## TbSnGe in Cmcm
DFT (r2SCAN) results
elastic modulus c11: 138 GPa
elastic modulus c12: 50.1 GPa
elastic modulus c13: 60.2 GPa
elastic modulus c22: 84.6 GPa
elastic modulus c23: 43.3 GPa
elastic modulus c33: 142 GPa

## LiBC in P63/mmc
DFT (r2SCAN) results
elastic modulus c11: 671 GPa
elastic modulus c12: 88.9 GPa
elastic modulus c13: -6.6 GPa
elastic modulus c33: 203 GPa
elastic modulus c44: 56.7 GPa

## K2Na(CO3)(HCO3)·2H2O in Pnma
r²SCAN+rVV10 results
elastic modulus c11: 38.3 GPa
elastic modulus c12: 16.4 GPa
elastic modulus c13: 14.3 GPa
elastic modulus c22: 55.2 GPa
elastic modulus c23: 18.1 GPa
elastic modulus c33: 38.3 GPa

## LaIrAl3 in I4mm
DFT (r2SCAN) results
elastic modulus c11: 147 GPa
elastic modulus c12: 51.0 GPa
elastic modulus c13: 78.5 GPa
elastic modulus c33: 167 GPa
elastic modulus c44: 38.8 GPa
elastic modulus c66: 34.8 GPa

## AgRuF6 in R-3
DFT (r2SCAN) results
elastic modulus c15: 6.4 GPa

## TiVMoIr in F-43m
DFT (r2SCAN) results
elastic modulus c11: 471 GPa
elastic modulus c12: 136 GPa
elastic modulus c44: 96.4 GPa

## Ba3SrAu2 in C2/m
r²SCAN+rVV10 results
elastic modulus c44: 5.0 GPa
elastic modulus c55: 6.4 GPa
elastic modulus c66: 7.6 GPa
elastic modulus c15: 2.1 GPa
elastic modulus c25: 1.3 GPa
elastic modulus c35: 2.3 GPa

## CaCuGa in Imm2
DFT (r2SCAN) results
elastic modulus c11: 130 GPa
elastic modulus c12: 25.2 GPa
elastic modulus c13: 53.1 GPa
elastic modulus c22: 113 GPa
elastic modulus c23: 34.5 GPa
elastic modulus c33: 92.0 GPa